Computed values

alpha-quartz SiO2 [P3221], nitrogen substituting for oxygen next to carbon substituting for silicon, charge -1, C1 symmetry, atom: the defect's N, with 1 C and 1 Si as neighbours
functional: DFT (r2SCAN)
remark: the structure may be metastable in r2SCAN
highest local vibrational mode (LVM) frequency with only this atom allowed to move: 1227 1/cm
Einstein wavenumber along the intermediate principal axis (all other atoms fixed): 546 1/cm
Einstein wavenumber along the softest principal axis (all other atoms fixed): 402 1/cm

diamond cubic Si [Fd-3m], In on Si's site next to interstitial O, charge +1, Cs symmetry, atom: the defect's O, with 2 Si as neighbours
functional: DFT (r2SCAN)
remark: the structure may be metastable in r2SCAN
highest local vibrational mode (LVM) frequency with only this atom allowed to move: 856 1/cm
Einstein wavenumber along the intermediate principal axis (all other atoms fixed): 306 1/cm
Einstein wavenumber along the softest principal axis (all other atoms fixed): 186 1/cm